1. monoclinic Pb5HgTe6 [#12]: PBEsol G_Hill 15.67 GPa, isotropic Young's modulus in the Voigt–Reuss–Hill (VRH) scheme 42.12 GPa, VRH Poisson's ratio 0.344, longitudinal wave velocity of the polycrystalline aggregate 2.778 km/s, shear sound speed (polycrystalline) 1.354 km/s, Debye temperature Θ_D from the average sound velocity 142.0 K
2. Sc2TiGeC [P4/mmm]: MACE-MPA-0 (machine-learned potential) G_Hill 79.46 GPa, isotropic Young's modulus in the Voigt–Reuss–Hill (VRH) scheme 189.5 GPa, elastic modulus C11 195.0 GPa, elastic modulus C12 35.83 GPa, elastic modulus C13 54.79 GPa, elastic modulus C33 256.4 GPa